Calculated properties

crystal; case; method; remark; result
dehydrated a-SiO₂ (strained, exposed Si sites, 1.4 free OH nm⁻²); "Zr atom (in C9H17N2Zr; bonded to 2 N and 5 C, and to O of the surface) of reacted ZrCp(NMe2)3 (split into C9H17N2Zr (on O) and C2H6N (on Si)), adsorbate coverage of 0.69 per nm²"; HSE06 ΔSCF on r²SCAN+rVV10 geometries; "not checked against measurements; one small patch, and a learned potential made the glass; the surface is metastable, as it has a lower form; other products may be lower; less sure for a transition metal in a compound"; core-level Zr 3d5/2 binding-energy shift (relative to Zr bonded to 3 N and 5 C in gaseous ZrCp(NMe2)3) 0.59 eV
hydroxylated m-ZrO₂(1̄11) at a bridging OH coverage of 4.5 nm⁻²; "surface Zr atom (bonded to 6 O, and to N of the adsorbate; 1.3 Å below the adsorbate-free surface's top heavy atom) beside intact adsorbed SiMe2(NMe2)2, adsorbate coverage of 0.75 per nm²"; HSE06 ΔSCF on r²SCAN+rVV10 geometries; "its lab check passed, but had no case like this; a bond of the surface opens; less sure for a transition metal in a compound"; zirconium 3d5/2 core-electron binding energy shift (ΔCEBE) from the same level in the substrate 0.23 eV
Si(100)-(2×1), with one OH and one H on each dimer, and every OH on the same side of the row; Zr atom (bonded to 4 N, and to O of the surface) of intact adsorbed Zr(NMe2)4, coverage 0.85 per nm²; r²SCAN ΔSCF on r²SCAN+rVV10 geometries; "not checked against measurements; at best metastable, as a reacted form is lower; less sure for a transition metal in a compound"; "core-level Zr 3d5/2 binding-energy shift (relative to Zr bonded to 4 N in gaseous Zr(NMe2)4) -0.50 eV; initial-state part of the Zr 3d5/2 shift (relative to Zr bonded to 4 N in gaseous Zr(NMe2)4) 0.55 eV; final-state (screening) part of the Zr 3d5/2 shift (relative to Zr bonded to 4 N in gaseous Zr(NMe2)4) -1.05 eV"
hydroxylated monoclinic HfO2(-111), with 2.3 terminal OH and 2.3 bridging OH per nm²; Zr atom (bonded to 4 Cl, and to 2 O of the surface) of intact adsorbed ZrCl4, coverage 0.76 per nm²; r²SCAN ΔSCF on r²SCAN+rVV10 geometries; "not checked against measurements; at best metastable, as a reacted form is lower; a bond of the surface opens; less sure for a transition metal in a compound"; "Zr 3d5/2 CLS relative to Zr coordinated to 4 Cl in an isolated ZrCl₄ molecule -1.97 eV; Zr 3d5/2 initial-state shift vs. Zr bound to 4 Cl in ZrCl₄(g) -0.64 eV; final-state contribution to the Zr 3d5/2 core-level shift relative to Zr bonded to 4 Cl in gas-phase ZrCl₄ -1.33 eV"
β-Si3N4(0001) with 6.0 NH2 and 6.0 NH per nm²; "Zr atom (in Cl3Zr; bonded to 3 Cl, and to 4 N of the surface) of the adsorbed product of the step N-H* + ZrCl4 → N-ZrCl3* + HCl, coverage 0.67 per nm²"; PBEsol ΔSCF on r²SCAN+rVV10 geometries; "not checked against measurements; the product may have lower forms; less sure, as electrons probably drifted into a level that the hole pulls down; less sure for a transition metal in a compound"; Zr 3d5/2 CLS relative to Zr coordinated to 4 Cl in an isolated ZrCl₄ molecule -3.96 eV